Calculated properties

Cu2InAlO4 in C2/m, (010) surface, 7.7 Å film / DFT (PBE) / electron affinity χ 4.37 eV
TiWSiGe in Pmm2 / DFT (r2SCAN) / unit-cell parameter a 3.094 Å / unit-cell parameter b 8.073 Å / c lattice constant 4.837 Å
face-centered cubic Ag / DFT (PBEsol) / density of states N(E) averaged over approximately E_F ± 0.2 eV 0.275 states/eV per atom / mean Fermi speed 13.85 10⁵ m/s
Ta2WMo2 in Cm, (010) surface, 4.5 Å film / DFT (PBE) / electron work function 4.53 eV
BiSbS₃ in R3m, two-dimensional crystal, 2 monolayers / PBE0@PBE (remark: doubtful) / electron affinity χ 4.75 eV
B2 AlCo(110) surface, 16.1 Å thick / DFT (PBE) / density of states N(E) averaged over approximately E_F ± 0.2 eV 0.494 states/eV per atom
Ge₂SiC(11-20) surface in R3m, 8.8 Å thick / DFT (PBE) / computed VBM–CBM gap 0.00 eV
VAlO3 in R-3, (0001) surface, 13.6 Å film / DFT (r2SCAN) / density of states N(E) averaged over approximately E_F ± 0.2 eV 0.483 states/eV per atom / spin polarization around the Fermi energy 100 % / largest local magnetic moment (spin contribution) 1.824 μ_B
Ga2SeS in R3m, sheet, 1 layer / HSE06@PBE / computed lowest direct bandgap 3.194 eV
Sn₂GeSe₆ in P-31m, two-dimensional crystal, 2 monolayers / rev-vdW-DF2 / electron affinity χ 5.76 eV
TiNbC in P3m1, (11-20) surface, 7.7 Å film / DFT (PBEsol) / computed VBM–CBM gap 0.00 eV
rocksalt NbC in Fm-3m / DFT (PBE) / density of states at the Fermi level 0.375 states/eV per atom / mean Fermi speed 8.016 10⁵ m/s
MgCu2-type W₂Zr, neutral W_Zr, W-rich environment, 24 atoms per supercell / revPBE (remark: doubtful: it includes the strain energy of another functional's geometry) / defect formation energy 1.11 eV
Ni₂GeSi, (100) slab, thickness ≈ 9 Å, Pd substituted for the outermost Ge / DFT (r2SCAN) / computed VBM–CBM gap 0.00 eV
PtAg₃ in Pm-3m / DFT (r2SCAN) / density of states N(E) averaged over approximately E_F ± 0.4 eV 0.259 states/eV per atom / isotropic shear modulus μ (Hill approximation) 38.71 GPa / VRH Young's modulus 106.1 GPa / alloy formation energy referenced to the Fm-3m phases of platinum and silver -15.71 meV/atom / ν (Hill average) 0.371 / longitudinal wave velocity of the polycrystalline aggregate 3.822 km s⁻¹
MnGeCl₆ in R3 / rev-vdW-DF2 / largest local magnetic moment (spin contribution) 4.369 μ_B
BN in P-6m2, O_N (site 2 of 2), substituted fraction x = 1/18 / r²SCAN+rVV10 (remark: doubtful: it includes the strain energy of another functional's geometry) / substitution energy 1.80 eV
gamma-Zn₁₁Ir₂, Ru_Ir, substituted fraction x = 1/4 / DFT (PBEsol) (remark: doubtful) / density of states N(E) averaged over approximately E_F ± 0.4 eV 0.383 states/eV per atom
CrCaF₄ in I4/mcm / DFT (PBEsol) / largest local magnetic moment (spin contribution) 3.424 μ_B
Ga₃AlN₄ in P-43m / DFT (r2SCAN) / volume 11.1 Å^3/atom
TaHfC₂ in P4/mmm, neutral Hf_Ta, 32 atoms per supercell / rev-vdW-DF2 / density of states N(E) averaged over approximately E_F ± 0.4 eV 0.222 states/eV per atom
alpha-MoGe₂(001) surface, 12.8 Å thick / rev-vdW-DF2 / electron work function 4.15 eV
NiCoFe in P3m1, neutral Va_Fe, 27-atom supercell, referenced to the pure elements / DFT (r2SCAN) (remark: doubtful: it includes the strain energy of another functional's geometry) / defect formation energy 1.45 eV
double perovskite Sr2AlTaO6 in Fm-3m, neutral Sr vacancy, 40-atom cell, from the pure elements / SevenNet-l3i5 (machine-learned potential) / defect formation energy 8.02 eV